Computed values

| formula | space group | functional | bulk modulus K [GPa] |
|---|---|---|---|
| Mn2CoSn3 | Cmmm | r2SCAN | 63 |
| Mn7F16 | R-3 | r²SCAN+U | 70 |